* amorphous InGaZnO4 cooled from the melt at 3 K/ps, Zn atom (bonded to 4 O; to 5 O without the defect; 3.33 Å from the defect) at an O vacancy holding two H (charge +2; as one H on metal and a hydroxyl; the missing O was bonded to 1 In, 1 Ga and 2 Zn; nearest metals Ga at 1.9 Å, Zn at 2.1 Å, Zn at 2.5 Å, In at 2.6 Å and Ga at 3.5 Å): r2SCAN meta-GGA (remark: not checked against measurements; a learned potential made the glass; includes a lasting rearrangement of the glass; without the cell's charged background, about 0.2 eV higher per unit of positive charge; with the core hole its sign may differ) initial-state chemical shift of the Zn 1s binding energy from its mean in the defect-free film 0.20 eV, ΔE_B(Zn 1s, initial state) with respect to the same site in the defect-free cell 0.62 eV